First-principles data

With DFT (r2SCAN), we obtain for Ba₃Mg₄Au₄ [I4̄3m, No. 217] a real permittivity ε′ at 633 nm of -8.5 and an ε_2 at 633 nm of 11.
Calculations on Sc₄Pt₂ZnGa [R3̄m, No. 166] with DFT (r2SCAN) yield a real permittivity ε′ at 633 nm of -0.09 and an ε_2 at 633 nm of 6.3.
With DFT (r2SCAN), we obtain for MgPt2Au8 [C2/m] a real permittivity ε′ at 633 nm of -8.4 and an ε_2 at 633 nm of 15.
With DFT (r2SCAN), we obtain for BaIr₄Si₄ [I4/m, No. 87] a real permittivity ε′ at 633 nm of 5.6 and an ε_2 at 633 nm of 18.
With r²SCAN+rVV10, we obtain for NiPtTe₃ [R3̄m, No. 166] a real permittivity ε′ at 633 nm of -4.3 and an ε_2 at 633 nm of 22.
With DFT (r2SCAN), we obtain for Lu₂Au [Pnma, No. 62] a real permittivity ε′ at 633 nm of 0.07 and an ε_2 at 633 nm of 20.
With DFT (r2SCAN), we obtain for PdCr₂S₄ [Fd3̄m, No. 227] a real permittivity ε′ at 633 nm of 8.1 and an ε_2 at 633 nm of 5.7.
With DFT (r2SCAN), we obtain for YRhSi [P4/nmm, No. 129] a real permittivity ε′ at 633 nm of 1.2 and an ε_2 at 633 nm of 16.
With DFT (r2SCAN), we obtain for thorium tetraboride [P4/mbm, No. 127] a real permittivity ε′ at 633 nm of -0.76 and an ε_2 at 633 nm of 14.
With DFT (r2SCAN), we obtain for Ca₁₀Pt₇Ge₃ [P6₃/mcm, No. 193] a real permittivity ε′ at 633 nm of -6.4 and an ε_2 at 633 nm of 16.
With DFT (r2SCAN), we obtain for La₃Pd₂Pt₇ [R3̄m, No. 166] a real permittivity ε′ at 633 nm of -3.2 and an ε_2 at 633 nm of 25.
Calculations on YNi₄As [Cmmm, No. 65] with DFT (r2SCAN) yield a real permittivity ε′ at 633 nm of -7.3 and an ε_2 at 633 nm of 14.